| Compound | Space group | System | Theory | Remark | Result |
|---|---|---|---|---|---|
| AcAl2 | P6/mmm | - | DFT (PBEsol) | - | computed bandgap 0.00 eV |
| TiCu3 | P63/mmc | (0001) facet | the study of adsorption in HSE06+D4 (starting from r2SCAN's structures) | - | E_ads of OH (HSE06+D4) -0.39 eV |
| Zr4CN | I41md | - | DFT (r2SCAN) | - | crystallographic density D_x 6.49 g/cm³; energy above the convex hull of competing phases 33 meV atom⁻¹; cohesive energy 6.89 eV/atom; total DOS at the Fermi energy 0.62 per eV per atom |
| Gd2TiO5 | Pnma | - | hybrid DFT (HSE06) | - | computed lowest direct bandgap 5.25 eV |
| Na2Ti2As2O | I4/mmm | - | DFT (r2SCAN) | - | surface energy of the most stable facet and termination 0.28 J m⁻² |
| Y2AcSe4 | Cmcm | (023) facet | DFT (r2SCAN) | - | workfunction 3.47 eV |
| HfB2O5 | Pbcn | - | hybrid DFT (HSE06) | - | computed bandgap 6.89 eV |
| LaCuAl3 | I4mm | - | DFT (r2SCAN) | - | ΔH_f -0.51 eV/atom |
| CsGaSe2 | C2/m | - | r2SCAN+rVV10, without spin-orbit coupling, at 300 K | - | DOS effective mass of electrons m_de 1.20 m0; valence-band DOS effective mass 2.08 m0 |
| Ag3TiTaS6 | P3 | - | hybrid DFT (HSE06) | - | computed bandgap 1.66 eV |
| Hf2TiO6 | P42/mnm | - | r2SCANh | - | computed bandgap 4.01 eV |
| Ni3CuAl4 | Im-3m | (110) facet | the study of adsorption in HSE06+D4 (starting from r2SCAN's structures) | - | H adsorption energy (HSE06+D4) -0.45 eV; E_ads of CH3 (HSE06+D4) 0.72 eV; E_ads(H) − E_ads(CH3) (HSE06+D4) -1.17 eV |
| Mn9Al | R-3m | - | DFT (r2SCAN) | - | computed bandgap 0.00 eV |
| Sr2MgTeO6 | C2/m | (112) facet | DFT (r2SCAN) | - | IP 6.25 eV |
| Sr4BeSb2Te2 | Pccm | - | r2SCAN+rVV10 | - | atomic volume 33.0 Å³ per atom |
| NaFe2SbO4(SO4)2 | P-1 | - | hybrid DFT (HSE06) | - | computed lowest direct bandgap 3.79 eV; computed band gap with SOC 3.79 eV |
| Ti5C3O2 | R-3m | - | DFT (r2SCAN) | - | ΔH_f -1.75 eV/atom |
| CuAl2VN4 | I-42m | (102) facet | DFT (r2SCAN) | - | surface energy σ 2.30 J m⁻² |
| Na3CuNb2Sb2O12 | R-3 | - | DFT (r2SCAN) | - | crystallographic density D_x 5.00 g/cm³; energy above the convex hull of competing phases 44 meV atom⁻¹; cohesive energy 5.04 eV/atom |
| CuMgSi3N5 | Cc | (010) facet | r2SCAN+rVV10 | - | surface energy σ 1.85 J m⁻² |
| NaBa2La2Zn12 | I4/mmm | - | r2SCAN+rVV10 | - | rigidity modulus 17 GPa; elastic modulus (E) 43 GPa |
| YNb4S8 | P63/mmc | - | DFT (r2SCAN) | - | crystallographic density D_x 4.43 g/cm³; energy above the convex hull of competing phases -14 meV atom⁻¹; cohesive energy 5.67 eV/atom; total DOS at the Fermi energy 0.31 per eV per atom |
| GaSiHSe | Pnma | - | DFT (r2SCAN) | - | magnetic moment per atom 0.00 μB/atom |
| ordered Hf0.5Zr1.5O3 | Cmm2 | (201) facet | DFT (r2SCAN) | - | surface energy σ 1.62 J m⁻² |
| PdBi3 | Ccce | - | DFT (r2SCAN) | - | rigidity modulus 12 GPa; elastic modulus (E) 35 GPa |
| Sr8Ag3Te10 | P-3m1 | - | DFT (r2SCAN) | - | ΔH_f -1.54 eV/atom |
| CsCa2Cu9As5 | P-6m2 | - | DFT (r2SCAN) | - | surface energy of the most stable facet and termination 0.38 J m⁻²; WF of the most easily formed facet in its most stable termination 1.43 eV |
| Ca3Y2Ge5 | Cmcm | - | DFT (r2SCAN) | - | atomic volume 23.7 Å³ per atom |
| LiInO2 (lithium indium oxide) | Fd-3m | interstitial hydrogen atom | a hydrogen-like model (on r2SCAN+rVV10's band mass) | a hydrogen-like estimate | deepest defect level from the nearest band edge (HSE06) 0.00 eV; interstitial H donor level below the CBM (HSE06) 0.00 eV |
| CaAg2O4 | C2/c | - | DFT (r2SCAN) | - | magnetic moment per atom 0.00 μB/atom |
| CsAg2Se2 | I4/mmm | - | DFT (r2SCAN) | - | atomic volume 28.1 Å³ per atom |
| CuZn2Al3O8 | R-3m | (02-21) surface | DFT (r2SCAN) | may be polar | surface energy σ 1.74 J m⁻² |